Simulation summary

* InScB2S6 (R-3, no. 148): PET-OMat-S+D3(BJ) (machine-learned potential) mean atomic volume 19.0 Å³ per atom